Oxygen-site fluorine adjacent to hafnium-site titanium in monoclinic HfO2 in P21/c (charge -1, spin 1, on the O site with 3 Hf at a mean 2.08 Å, about C1 symmetry, nucleus: Hf with 7 O at 2.06 to 2.25 Å, 4.0 Å from the atom with the most spin) was studied in PBEsol on HSE06 geometries (remark: hardly checked against measurements for such a metal; the isotropic part lacks core polarization), where its isotropic component of the ¹⁷⁷Hf hyperfine tensor equals 3.50 MHz and its ¹⁷⁷Hf dipolar HFC A_dip (A∥ = A_iso + 2A_dip) equals 0.27 MHz.